DFT results

Crystal, Symmetry, Case, Method, Remark, Electron affinity [eV]
scandium chromium fluoride (Sc2CrF8), #12, "(111) surface plane, F termination above F and F, from the bulk band edges", hybrid DFT (HSE06), -, 2.24
Cu4In3AlSe8, P1, "(01-5) surface, ending in Cu4In3AlSe6 over 2 Se, from the bulk band edges", DFT (r2SCAN), -, 4.75
AgAlSeS(110) surface, #9, "Se termination above Al, from the bulk band edges", hybrid DFT (HSE06), -, 3.94
neodymium iron oxide (NdFeO3), #62, "(001) surface plane, 2 O termination above O, from the bulk band edges", r2SCAN+U, 4f levels left out, 3.17
SnSiS3(100) surface, #14, "half a plane of S termination above Si, from the bulk band edges", r2SCAN+rVV10, -, 3.78
MgZn7O8, Cm, "(010) surface, ending in Zn4O4 over MgZn3O4, from the bulk band edges", hybrid DFT (HSE06), -, 4.31
C6H6Cl2FeN2S2(100) surface, #15, "H termination above C, from the bulk band edges", r2SCAN+rVV10, -, 1.94
mercury phosphide (HgP2), #33, "(100) surface plane, Hg termination above P, from the bulk band edges", DFT (r2SCAN), -, 3.49
chalcopyrite AgAlS2, I-42d, "(102) surface, ending in S over Ag2Al2S2, from the bulk band edges", hybrid DFT (HSE06), -, 3.77
Zn4SeS3(110) surface, #215, "Zn2SeS termination above Zn2S2, from the bulk band edges", DFT (r2SCAN), -, 3.86
KBiP2S7(100) surface, #14, "S termination above S and BiS, from the bulk band edges", r2SCAN+rVV10, -, 4.02
double perovskite Sr2HoRuO6(010) surface, -, "O termination above O and Sr, from the bulk band edges", DFT (r2SCAN), 4f levels left out, 4.51